First-principles data

Compound	Space group	Case	Theory	Calculated smallest valence-to-conduction band gap at the same k-point [eV]
WSTe	P-3m1	+2.4% biaxial strain in the (0001) plane, other dimensions held	HSE06+D3(BJ)	1.653